Computed values

When monoclinic ThN2 (space group C2/c, No. 15) is calculated with r2SCAN, the mass per unit volume is 10.57 g/cc, the ΔE vs. competing phases is 160 meV/atom and the crystal binding energy relative to isolated atoms is 6.45 eV/atom. We ran PBE on hexagonal CuTa2WS6 (space group P6322, No. 182) and found that its mass per unit volume is 7.52 g/cc, its ΔE vs. competing phases is 35 meV/atom, its crystal binding energy relative to isolated atoms is 5.53 eV/atom and its DOS at the Fermi level is 0.32 per eV per atom. We ran PBE on CuMnB2O8 (space group C2) and found that its mass per unit volume is 2.23 g/cc, its ΔE vs. competing phases is 74 meV/atom and its crystal binding energy relative to isolated atoms is 5.18 eV/atom. When tetragonal KMgAs (space group P4/nmm, No. 129) is calculated with r2SCAN, the mass per unit volume is 2.86 g/cc, the ΔE vs. competing phases is -123 meV/atom and the crystal binding energy relative to isolated atoms is 2.66 eV/atom. When hexagonal BaZn2P2 (space group P63/mmc, No. 194) is calculated with r2SCAN, the mass per unit volume is 4.27 g/cc, the ΔE vs. competing phases is 262 meV/atom and the crystal binding energy relative to isolated atoms is 2.93 eV/atom. We ran r2SCAN on BaNiS2 (space group I212121) and found that its mass per unit volume is 4.66 g/cc, its ΔE vs. competing phases is 119 meV/atom and its crystal binding energy relative to isolated atoms is 4.49 eV/atom. Measurements on BaNiS2 (tetragonal, P4/nmm) find a density of 4.93 g/cm³ (single crystal, from cell volume, X-ray). We ran r2SCAN on tetragonal NaMnN2 (space group I-42d, No. 122) and found that its mass per unit volume is 3.45 g/cc, its crystal binding energy relative to isolated atoms is 3.77 eV/atom and its DOS at the Fermi level is 0.267 per eV per atom. When monoclinic Zn(OH)2·H2O (space group P21, No. 4) is calculated with r2SCAN+rVV10, the mass per unit volume is 3.32 g/cc, the ΔE vs. competing phases is 28 meV/atom and the crystal binding energy relative to isolated atoms is 3.64 eV/atom. We ran r2SCAN on NaPSeS2 (space group P21) and found that its mass per unit volume is 2.59 g/cc, its ΔE vs. competing phases is 15 meV/atom and its crystal binding energy relative to isolated atoms is 3.22 eV/atom. When monoclinic LiTa2MoH6 (space group C2/m, No. 12) is calculated with r2SCAN, the mass per unit volume is 9.50 g/cc, the crystal binding energy relative to isolated atoms is 3.80 eV/atom and the DOS at the Fermi level is 0.25 per eV per atom. When orthorhombic V3PtB4 (space group Pmmm, No. 47) is calculated with PBE, the mass per unit volume is 8.53 g/cc, the ΔE vs. competing phases is 50 meV/atom, the crystal binding energy relative to isolated atoms is 6.53 eV/atom and the DOS at the Fermi level is 0.86 per eV per atom. We ran r2SCAN+rVV10 on tetragonal Hg2TeI2 (space group P41212, No. 92) and found that its mass per unit volume is 6.94 g/cc, its ΔE vs. competing phases is 164 meV/atom, its crystal binding energy relative to isolated atoms is 1.52 eV/atom and its DOS at the Fermi level is 0.06 per eV per atom. We ran PBE on orthorhombic LiMnFeO4 (space group Imma, No. 74) and found that its mass per unit volume is 4.41 g/cc, its ΔE vs. competing phases is 32 meV/atom and its crystal binding energy relative to isolated atoms is 4.94 eV/atom. When Cs2CuMnF6 (space group I4/mmm) is calculated with r2SCAN+rVV10, the mass per unit volume is 5.38 g/cc, the ΔE vs. competing phases is 48 meV/atom, the crystal binding energy relative to isolated atoms is 4.16 eV/atom and the DOS at the Fermi level is 0.15 per eV per atom. We ran r2SCAN on hexagonal SrBeSiO4 (space group P63, No. 173) and found that its mass per unit volume is 3.74 g/cc, its ΔE vs. competing phases is -3 meV/atom and its crystal binding energy relative to isolated atoms is 6.28 eV/atom. We ran r2SCAN+rVV10 on GeH4 (space group R3) and found that its mass per unit volume is 2.73 g/cc, its ΔE vs. competing phases is 158 meV/atom and its crystal binding energy relative to isolated atoms is 2.53 eV/atom. We ran r2SCAN on triclinic K5Co8S10 (space group P1, No. 1) and found that its mass per unit volume is 3.39 g/cc and its crystal binding energy relative to isolated atoms is 3.92 eV/atom. We ran r2SCAN on orthorhombic LuOs2B3 (space group Cmcm, No. 63) and found that its mass per unit volume is 14.68 g/cc, its ΔE vs. competing phases is 61 meV/atom, its crystal binding energy relative to isolated atoms is 7.04 eV/atom and its DOS at the Fermi level is 0.23 per eV per atom. We ran r2SCAN+rVV10 on triclinic BaPb(CO3)2 (space group P-1, No. 2) and found that its mass per unit volume is 5.36 g/cc and its crystal binding energy relative to isolated atoms is 5.77 eV/atom. We ran r2SCAN+U on orthorhombic FeHPO3 (space group Cmc21, No. 36) and found that its mass per unit volume is 3.26 g/cc and its ΔE vs. competing phases is 4 meV/atom. We ran r2SCAN on monoclinic Ga2Te3 (space group Cc, No. 9) and found that its mass per unit volume is 5.41 g/cc, its ΔE vs. competing phases is -3 meV/atom and its crystal binding energy relative to isolated atoms is 2.90 eV/atom. As measured, Ga2Te3 (F-43m) has a cohesive energy of 3.04 eV per atom (heats of formation). As measured, Ga2Te3 (zinc blende, F-43m) has a density of 5.57 g/cm³. We ran PBE on SrAu2Al2 (space group P4/nmm) and found that its mass per unit volume is 8.18 g/cc, its ΔE vs. competing phases is -20 meV/atom, its crystal binding energy relative to isolated atoms is 3.57 eV/atom and its DOS at the Fermi level is 0.48 per eV per atom. When rhombohedral Li4ZnP2 (space group R3m, No. 160) is calculated with LAK, the mass per unit volume is 2.57 g/cc and the ΔE vs. competing phases is 33 meV/atom. We ran r2SCAN on tetragonal Y2MgH3 (space group P4/nmm, No. 129) and found that its mass per unit volume is 3.69 g/cc, its ΔE vs. competing phases is 9 meV/atom, its crystal binding energy relative to isolated atoms is 3.44 eV/atom and its DOS at the Fermi level is 0.24 per eV per atom. We ran r2SCAN+U on TiRuO4 (space group P-421m) and found that its mass per unit volume is 5.59 g/cc. When tetragonal HgI (space group I4/mmm, No. 139) is calculated with r2SCAN+D4, the mass per unit volume is 7.50 g/cc and the ΔE vs. competing phases is -41 meV/atom. When it is measured, the density is 7.7 g/cm³ (tetragonal, X-ray density). We ran r2SCAN on LiScS2 (space group I41/amd) and found that its mass per unit volume is 2.71 g/cc and its crystal binding energy relative to isolated atoms is 4.88 eV/atom. When hexagonal Th3CoNi2Al3 (space group P-62m, No. 189) is calculated with r2SCAN, the mass per unit volume is 9.17 g/cc, the ΔE vs. competing phases is 6 meV/atom, the crystal binding energy relative to isolated atoms is 5.27 eV/atom and the DOS at the Fermi level is 0.74 per eV per atom. When orthorhombic K2Mn3Te4 (space group C222, No. 21) is calculated with r2SCAN, the mass per unit volume is 4.31 g/cc, the ΔE vs. competing phases is 6 meV/atom and the crystal binding energy relative to isolated atoms is 3.18 eV/atom. When γ-MnS (space group P63mc, No. 186) is calculated with r2SCAN, the mass per unit volume is 3.38 g/cc, the ΔE vs. competing phases is -96 meV/atom and the crystal binding energy relative to isolated atoms is 4.21 eV/atom. Experimentally, it has a density of 3.248 g/cm³ (wurtzite). Experimentally, MnS (Fm-3m) has a cohesive energy of 773.7 kJ/mol (298 K). We ran r2SCAN+rVV10 on orthorhombic Bi2O2Se (space group Pnma, No. 62) and found that its mass per unit volume is 8.87 g/cc, its ΔE vs. competing phases is 99 meV/atom and its crystal binding energy relative to isolated atoms is 3.72 eV/atom. When orthorhombic La3BN4 (space group Cmc21, No. 36) is calculated with r2SCAN, the mass per unit volume is 6.48 g/cc, the ΔE vs. competing phases is 6 meV/atom and the crystal binding energy relative to isolated atoms is 6.20 eV/atom.